We ran r²SCAN on the Mo_Cu-H_i pair in Cu (#225) (108-atom host supercell) (remark: not checked against measurements) and found that its E_b of the most stable configuration found (E_b > 0 for attraction) is 0.216 eV.